Computed values

5-layer stack of H-MoTe2 in AbA CaC BcB CaC AbA stacking, registry given bottom first, anions in caps; LDA (remark: not checked against measurements; the LDA lacks long-range dispersion); interlayer binding energy (per interface): 13.63 meV/Å²
a bilayer of α-In2Se3-type In2Te3 (fourfold side down) on α-In2Se3-type In2Te3 (fourfold side up) sliding from AcBbA BaAcB to AcBbA CbBaC stacking, sites lettered from the bottom, anions in capitals; LDA (remark: not checked against measurements; the LDA lacks long-range dispersion); interlayer binding energy (in AcBbA CbBaC stacking): 11.80 meV/Å²
6-layer WSe2 in AbA BcB CaC BcB AbA BcB stacking, registry given bottom first, anions in caps; r2SCAN+rVV10 (remark: not checked against measurements); interlayer binding energy (per interface): 21.92 meV/Å²
5-layer stack of BN in Ab Bc Ab Ca Ab stacking, registry given bottom first, anions in caps; rev-vdW-DF2 (remark: not checked against measurements; this method probably binds layers somewhat too strongly); interlayer binding energy (per interface): 21.32 meV/Å²
antiparallel bilayer of GaSe-type AlSe on ZrS2 sliding from AbC AccA to AbC BaaB stacking, site order bottom to top, uppercase = anion, coherently strained layers; rev-vdW-DF2 (remark: not checked against measurements; sensitive to the choice of valence shells); interlayer binding energy (in AbC AccA stacking): 17.89 meV/Å²; sliding barrier (out of AbC AccA stacking): 20.83 meV per unit cell; sliding barrier per area (out of AbC AccA stacking): 1.751 meV/Å²; sliding barrier (out of AbC BaaB stacking): 5.85 meV per unit cell; peak interlayer shear stress (out of AbC AccA stacking): 345 MPa
a bilayer of ZrSSe (Se-Zr-S from the bottom) on ZrS2 sliding from AbC AbC to AbC BcA stacking, sites lettered from the bottom, anions in capitals, strained to a common lattice; LDA (remark: not checked against measurements; the LDA lacks long-range dispersion); interlayer binding energy (in AbC AbC stacking): 14.03 meV/Å²
bilayer of H-MoSTe (S-Mo-Te from the bottom) on H-MoSTe (Te-Mo-S from the bottom) sliding from AbA BaB to AbA CbC stacking, registry given bottom first, anions in caps; LDA (remark: not checked against measurements; rough, as the gap is nearly or fully closed; the LDA lacks long-range dispersion); interlayer binding energy (in AbA CbC stacking): 14.33 meV/Å²
ZrSSe over SnS2 (Se, Zr and S planes from the bottom up) under AbC AcB-to-AbC BaC sliding, site order bottom to top, uppercase = anion, coherently strained layers; LDA (remark: not checked against measurements; the LDA lacks long-range dispersion); interlayer binding energy (in AbC BaC stacking): 12.59 meV/Å²
monolayer of CdCl2 sliding over an identically oriented HfSe2 monolayer from the AbC AbC to the AbC BcA arrangement, site order bottom to top, uppercase = anion, coherently strained layers; optB86b-vdW (remark: not checked against measurements; sensitive to the choice of valence shells); interlayer binding energy (in AbC AbC stacking): 18.05 meV/Å²; sliding barrier (out of AbC AbC stacking): 17.98 meV per unit cell; sliding barrier per area (out of AbC AbC stacking): 1.471 meV/Å²; sliding barrier (out of AbC BcA stacking): 8.24 meV per unit cell; peak interlayer shear stress (out of AbC AbC stacking): 310 MPa
polar α-In2Se3-type monolayer Ga2Se3 carrying a GaSe-type InS monolayer on top, 1×1/1×1 commensurate cells, polar layer strained to fit, polarization directed away from InS (GaSe type), which sits on the polar layer's sixfold face; r2SCAN+rVV10 (remark: not checked against measurements); interlayer binding energy: 15.73 meV/Å²; interlayer spacing between the facing atomic planes: 3.070 Å; electrostatic potential step (vacuum above minus below): -1.188 V; electron transfer from the polar layer to GaSe-type InS: -0.44 ×10¹² cm⁻²
a stack of α-In2Se3-type Ga2Se3 (fourfold side down), α-In2Se3-type Ga2Se3 (fourfold side down) and α-In2Se3-type Ga2Se3 (fourfold side up) (bottom to top) in AbBcA BcCaB CbAaC stacking, sites lettered from the bottom, anions in capitals; optB86b-vdW (remark: not checked against measurements; rough, as the gap is nearly or fully closed; sensitive to the choice of valence shells); interlayer binding energy (per interface): 20.34 meV/Å²
polar α-In2Se3-type monolayer Ga2S3 carrying a GaSe-type AlS monolayer on top, 1×1/1×1 commensurate cells, polar layer strained to fit, polarization directed away from AlS (GaSe type), which sits on the polar layer's sixfold face; optB86b-vdW (remark: not checked against measurements; this method probably binds layers somewhat too strongly); interlayer binding energy: 20.26 meV/Å²
monolayer ZrS2 on a polar monolayer of CuGaP2Se6, √3×√3 on 1×1 cells, rotated by 30°, the polar layer strained to fit, the polar layer's dipole away from ZrS2, which lies on its side without the Cu; optB86b-vdW (remark: not checked against measurements; sensitive to the choice of valence shells); interlayer binding energy: 22.01 meV/Å²; interlayer spacing between the facing atomic planes: 3.050 Å
PtSSe (S-Pt-Se from the bottom) on SnS2 bilayer sliding from AbC AbC to AbC BcA stacking, site order bottom to top, uppercase = anion, coherently strained layers; optB86b-vdW (remark: not checked against measurements; sensitive to the choice of valence shells); interlayer binding energy (in AbC AbC stacking): 22.67 meV/Å²; sliding barrier (out of AbC AbC stacking): 29.12 meV per unit cell; sliding barrier per area (out of AbC AbC stacking): 2.529 meV/Å²; sliding barrier (out of AbC BcA stacking): 18.19 meV per unit cell; peak interlayer shear stress (out of AbC AbC stacking): 600 MPa
a stack of α-In2Se3 (fourfold side down), α-In2Se3 (fourfold side up) and α-In2Se3 (fourfold side down) (bottom to top) in AbBcA CaBbC AbBcA stacking, sites lettered from the bottom, anions in capitals; optB86b-vdW (remark: not checked against measurements; sensitive to the choice of valence shells); interlayer binding energy (per interface): 19.29 meV/Å²
bilayer of GaSe-type Ga2SSe (S-Ga-Ga-Se from the bottom) on ZrS2 sliding from AbC AbbA to AbC BccB stacking, site order bottom to top, uppercase = anion, coherently strained layers; rev-vdW-DF2 (remark: not checked against measurements; sensitive to the choice of valence shells); interlayer binding energy (in AbC AbbA stacking): 17.62 meV/Å²; sliding barrier (out of AbC AbbA stacking): 24.75 meV per unit cell; sliding barrier per area (out of AbC AbbA stacking): 2.115 meV/Å²; sliding barrier (out of AbC BccB stacking): 6.23 meV per unit cell; peak interlayer shear stress (out of AbC AbbA stacking): 435 MPa